formula & case & method & remark & In 3d5/2 XPS binding energy referred to the vacuum level of the surface before adsorption and calibrated to a single measured peak [eV] \\
\hline
bare amorphous InGaZnO4 & surface In atom (bonded to 6 O; 3.7 Å below the adsorbate-free surface's top heavy atom) beside reacted InEt3 (split into C4H10In (on O) and C2H5 (on In)), coverage 0.86 per nm² & r²SCAN ΔSCF on r²SCAN+rVV10 geometries & its lab check passed, but had no case like this; one small patch, and a learned potential made the glass; its calibration, in a metal, may not carry over; other products may be lower & 450.48 \\